Calculated properties

According to transition-state theory on RPBE with r2SCAN+rVV10's prefactor, a lone Cu adatom on the Au-alloyed Ru(0001) surface, with Au in 25% of top-layer sites (remark: not checked against measurements; the added element's arrangement is assumed) has a hopping rate per path in the easiest direction at 25 °C of 3.6e+06 s⁻¹, a hopping rate per path in the easiest direction at 100 °C of 5.1e+07 s⁻¹, a hopping rate per path in the easiest direction at 250 °C of 1e+09 s⁻¹ and a hopping rate per path in the easiest direction at 400 °C of 5.4e+09 s⁻¹.

According to ωB97X-D3(BJ), the gas-phase abstraction Ru(Me-amd)2(CO)2 + CH3 → Ru(CH3NC(CH3)NCH2)(Me-amd)(CO)2 + CH4 (Me-amd: N,N'-dimethylacetamidinate) has an entropy change of the reaction at 298 K and 1 bar of -16.0 J/(mol K) and a ΔZPE_rxn of 5.3 kJ mol⁻¹.

According to DFT (r2SCAN), F impurity at the Σ9 (114)[1-10] symmetric tilt grain boundary in face-centered cubic Cu (Cu-site substitution at the loosest site, GB area per solute 1.08 nm²) (remark: this method missed its lab check) has a segregation energy relative to a substitutional site in bulk Cu (negative = favorable segregation) of -0.21 eV.

At the r2SCAN+rVV10//rev-vdW-DF2 level, the reaction Ni(EtCp)2* + H* → Ni(EtCp)* + EtCpH* on Al-terminated Ni2Al3(10-11) (EtCpH: 1-ethylcyclopentadiene) (remark: this method puts whole depositions too far uphill) shows a reaction energy with each species adsorbed separately of -3.18 eV.

According to harmonic transition-state theory on optB88-vdW//rev-vdW-DF2, the elementary step NbCl5* → NbCl4* + Cl* on the Si termination of NbSi2(10-12) at 5.2 nm⁻² I precoverage (in-plane cell area 1.53 nm²) (remark: the same calculation in rev-vdW-DF2 missed its lab check on clean surfaces' barriers; only an estimate, as no saddle converged; may be too fast, as any rise to the separated fragments isn't counted) has a log10(k1/s⁻¹), forward step, T = 200 °C of 9.0, a log10(k1/s⁻¹), forward step, T = 300 °C of 9.4 and a log10(k1/s⁻¹), forward step, T = 400 °C of 9.7.

According to PBEsol on r2SCAN geometries, Re substituted at the Mo position in non-crystalline Mo2C (mean value over the sites sampled) (remark: not checked against measurements; a learned potential made the glass; sites were chosen for an easy hop of the host's atom) has an Eb(solute–V_Mo), neighbouring pair, positive for attraction of 0.03 eV, a hopping barrier to a neighbouring vacant Mo site of 1.14 eV and an Ea(vacancy hop) − Ea(Mo self-hop), from barrier difference minus vacancy binding of 0.31 eV.

At the transition-state theory with Eckart tunneling on ωB97M-V//ωB97X-D3(BJ) level, the gas-phase protolysis Pt(CH2CHCH2)2 + CH3C(O)OH → Pt(CH2CHCH2)(CH3C(O)O) + CH3CHCH2 (remark: this method missed its lab check on rates; part of the path wasn't followed, so the barrier may be higher) shows a log₁₀ of the second-order rate constant (cm³ molecule⁻¹ s⁻¹) in the infinite-pressure limit at 100 °C of -22.4, a log₁₀ of the second-order rate constant (cm³ molecule⁻¹ s⁻¹) in the infinite-pressure limit at 200 °C of -20.9, a log₁₀ of the second-order rate constant (cm³ molecule⁻¹ s⁻¹) in the infinite-pressure limit at 300 °C of -19.8 and a log₁₀ of the second-order rate constant (cm³ molecule⁻¹ s⁻¹) in the infinite-pressure limit at 400 °C of -19.1.

At the HSE06 on r2SCAN geometries level, an O atom (bonded to 3 In and 1 Ga; 3.56 Å from the defect) at an O vacancy with one H 2.6 Å away (charge -1; as H on metal; the missing O was bonded to 2 In and 2 Zn; the metals nearest to the vacant site are Zn at 1.6 Å, In at 1.9 Å, In at 2.1 Å, Zn at 2.5 Å and Zn at 3.5 Å) in amorphous oxide with a metal composition of In:Ga:Zn = 2:1:1 (remark: such values missed their lab check; a learned potential made the glass; metals trap two of the electrons, and in HSE06 such forms are almost never as stable as charge +1) shows a C_Q (e²qQ/h) of ¹⁷O of 3.22 MHz.